First-principles data

r2SCAN+U gives Ba2Co(SeO3)3 [P-1] a largest local moment of 2.60 Bohr magnetons, a spontaneous magnetization of 0.00 T and an energetic preference for ferromagnetism over the lowest-lying alternative ordering of -1 meV per magnetic atom. r²SCAN gives erbium arsenide [Fm-3m, cubic] an E$_{p}$,mid/E$_{p}$,max of the three principal plasma energies of 1, a solar absorption efficiency of a flat surface of 63 %, a light transmittance τ$_{v}$ of a layer of thickness 10 nm under daylight illumination of 40 %, a quasi-static Q$_{LSPR}$ (−ε$_{1}$/ε$_{2}$) at 532 nm of 0.00, an optical reflectance for 532 nm light of 35 % and a ΔR between polarizations at 532 nm of 0 points.